Calculated properties

GGA-PBEsol predicts that BST50 (I4mm, no. 107) (ε_biax = +2% in the (100) plane, all other strains zero) has an energy relative to the unstrained structure of 9.355 meV/atom and a mean in-plane stress σ_∥ (positive = tensile) of 6.039 GPa.
PET-OMAD-S (machine-learned potential) gives Ga2AlP3 (P3m1) (-1% uniaxial strain along [0001]) an energy relative to the unstrained structure of 0.924 meV/atom and a σ (uniaxial, tension positive) of -1.434 GPa.
PET-OMat-S (machine-learned potential) gives palladium silicide (Fm-3m, no. 225) (biaxial ε_∥ = +1.5%, (001) plane) an energy relative to the unstrained structure of 3.448 meV/atom and a mean in-plane stress σ_∥ (positive = tensile) of 2.548 GPa.
GGA-PBE predicts that WTiO4 (Pmn21) (+2.4% shear strain between [010] and [001]) has an energy relative to the unstrained structure of 4.475 meV/atom and a shear stress τ of 5.395 GPa.
GGA-PBE gives In2AlGaAs4 (Pm) (+0.75% biaxial strain in the (010) plane) an energy relative to the unstrained structure of 0.788 meV/atom and a mean in-plane stress σ_∥ (positive = tensile) of 0.778 GPa.
GGA-PBE predicts that Ni4SiGe3 (Pm, no. 6) (+1% strain applied along the [010] axis) (remark: doubtful) has an energy relative to the unstrained structure of 0.207 meV/atom.
PET-OMAD-S (machine-learned potential) predicts that SnSiO4 (Cmmm, no. 65) (biaxial ε_∥ = +2.4%, (001) plane) has an energy relative to the unstrained structure of 13.70 meV/atom and a mean in-plane stress σ_∥ (positive = tensile) of 8.763 GPa.
PET-MAD-S 1.6 (machine-learned potential) gives Ti6IrAu (Pm-3) (+3% uniaxial strain along [001], other dimensions held) an energy relative to the unstrained structure of 9.288 meV/atom and a σ (uniaxial, tension positive) of 6.043 GPa.
MACE-MPA-0 (machine-learned potential) gives BiIn3O6 (R3, no. 146) (biaxial ε_∥ = +1%, (0001) plane) an energy relative to the unstrained structure of 2.144 meV/atom and a mean in-plane stress σ_∥ (positive = tensile) of 2.437 GPa.
r²SCAN gives tin carbide (R3m, no. 160) (biaxial ε_∥ = -1.5%, (0001) plane) (remark: doubtful: it includes the strain energy of another functional's geometry) an energy relative to the unstrained structure of 0.049 meV/atom.
SevenNet-l3i5 (machine-learned potential) predicts that bromellite (beryllium oxide) (+3% axial strain along [0001] at fixed cross-section) has an energy relative to the unstrained structure of 8.717 meV/atom and a σ (uniaxial, tension positive) of 12.96 GPa.
GGA-PBE gives TiSi (Cmmm) (+3% biaxial strain in the (001) plane) (remark: doubtful) an energy relative to the unstrained structure of 12.77 meV/atom.
rev-vdW-DF2 predicts that TiMo3S8 (P-6m2, no. 187) (biaxial ε_∥ = -2%, (0001) plane) has an energy relative to the unstrained structure of 12.02 meV/atom and a mean in-plane stress σ_∥ (positive = tensile) of -5.474 GPa.
PET-OMat-S (machine-learned potential) gives Ni3PSn2Cl (R3m, no. 160) (-2% strain applied along the [11-20] axis) an energy relative to the unstrained structure of 1.525 meV/atom and a σ (uniaxial, tension positive) of -1.492 GPa.
PET-OMAD-S (machine-learned potential) predicts that W4GaS8 (F-43m, no. 216) (ε_biax = +1.5% in the (001) plane, all other strains zero) has an energy relative to the unstrained structure of 5.700 meV/atom and a mean in-plane stress σ_∥ (positive = tensile) of 3.368 GPa.
vdW-DF-cx gives cubic barium titanate (Pm-3m, no. 221) (+1% axial strain along [110] at fixed cross-section) an energy relative to the unstrained structure of 1.312 meV/atom and a σ (uniaxial, tension positive) of 3.330 GPa.
GFN1-xTB (tight binding) gives zirconium triselenide (P21/m, no. 11) (+2% strain applied along the [010] axis) an energy relative to the unstrained structure of 2.443 meV/atom and a σ (uniaxial, tension positive) of 1.791 GPa.
GGA-PBE predicts that HfTi2Nb2N5 (R3m, no. 160) (+2% axial strain along [0001] at fixed cross-section) has an energy relative to the unstrained structure of 5.801 meV/atom and a σ (uniaxial, tension positive) of 8.872 GPa.
PET-MAD-S 1.6+D3(BJ) (machine-learned potential) predicts that ZnHgSeTe (Pmm2) (+4.5% biaxial strain in the (001) plane) has an energy relative to the unstrained structure of 17.05 meV/atom and a mean in-plane stress σ_∥ (positive = tensile) of 2.090 GPa.
GGA-PBEsol predicts that t-hafnium oxide (biaxial ε_∥ = -1%, (001) plane) has an energy relative to the unstrained structure of 4.515 meV/atom and a mean in-plane stress σ_∥ (positive = tensile) of -6.388 GPa.
GGA-PBEsol predicts that AgCu3In2 (Amm2) (+1.2% biaxial strain in the (001) plane) (remark: doubtful) has an energy relative to the unstrained structure of 1.901 meV/atom.
RPBE gives WMo (Cmmm, no. 65) (biaxial ε_∥ = -1.2%, (001) plane) (remark: doubtful) an energy relative to the unstrained structure of 7.375 meV/atom.
rigid-ion Morse (force field) gives MgZnO2 (Cm) (+1.5% biaxial strain in the (001) plane) an energy relative to the unstrained structure of 2.470 meV/atom and a mean in-plane stress σ_∥ (positive = tensile) of 2.200 GPa.
PET-MAD-S 1.6 (machine-learned potential) predicts that SrAl4 (I4/mmm, no. 139) (ε_biax = +1.6% in the (100) plane, all other strains zero) has an energy relative to the unstrained structure of 4.422 meV/atom and a mean in-plane stress σ_∥ (positive = tensile) of 1.956 GPa.
PET-MAD-S 1.6 (machine-learned potential) gives Hf4CN3 (Cmmm, no. 65) (+3% axial strain along [100] at fixed cross-section) an energy relative to the unstrained structure of 12.77 meV/atom and a σ (uniaxial, tension positive) of 11.22 GPa.
PET-MAD-S 1.6 (machine-learned potential) gives a nanosheet of NbWS2Se2 (biaxial in-plane strain ε = -0.8%) an energy relative to the unstrained structure of 1.568 meV/atom and a mean in-plane 2D stress (positive = tensile) of -0.990 N/m.
GGA-PBEsol predicts that In2O3 (C2/m) (+1% uniaxial strain along [001], other dimensions held) has an energy relative to the unstrained structure of 0.663 meV/atom and a σ (uniaxial, tension positive) of 2.032 GPa.
rVV10 gives AlB3N4 (C2/m, no. 12) (biaxial ε_∥ = +0.5%, (001) plane) an energy relative to the unstrained structure of 0.723 meV/atom and a mean in-plane stress σ_∥ (positive = tensile) of 2.396 GPa.
r²SCAN predicts that RuNiSi2 (P21, no. 4) (-2% strain applied along the [010] axis) has an energy relative to the unstrained structure of 3.710 meV/atom and a σ (uniaxial, tension positive) of -5.006 GPa.
GGA-PBEsol predicts that Ga4AsSb3 (R3m, no. 160) (biaxial ε_∥ = +4.5%, (0001) plane) has an energy relative to the unstrained structure of 36.58 meV/atom and a mean in-plane stress σ_∥ (positive = tensile) of 4.546 GPa.
r²SCAN predicts that GeSc2Se2Te2 (I-4m2, no. 119) (biaxial ε_∥ = -1.6%, (001) plane) has an energy relative to the unstrained structure of 7.179 meV/atom and a mean in-plane stress σ_∥ (positive = tensile) of -2.733 GPa.
MACE-MPA-0+D3(BJ) (machine-learned potential) predicts that a nanosheet of platinum dioxide (biaxial in-plane strain ε = -1.6%) has an energy relative to the unstrained structure of 8.508 meV/atom and a mean in-plane 2D stress (positive = tensile) of -3.074 N/m.